Calculated properties

Sn3Bi2 [P-3m1], on the lattice of Pb3Bi2
functional: DFT-PBE
remark: without LO-TO splitting
highest Γ-point phonon frequency: 90 1/cm

Ta-W-Co compound TaWCo6 [P-6m2, No. 187]
functional: MACE-MPA-0 (machine-learned potential)
remark: without LO-TO splitting
highest Γ-point phonon frequency: 266 1/cm

GaAlP2 [P-4m2], on the lattice of GaAlAs2
functional: DFT-PBEsol
remark: without LO-TO splitting
highest Γ-point phonon frequency: 376 1/cm

tantalum vanadium chromium carbide TaVCrC [P-3m1, No. 164]
functional: PET-OMat-S (machine-learned potential)
remark: without LO-TO splitting
highest Γ-point phonon frequency: 653 1/cm